TiCrNiAl (F-43m), +1.2% uniaxial strain along [001]; r2SCAN meta-GGA (remark: without LO-TO splitting); highest zone-center phonon: 321 cm-1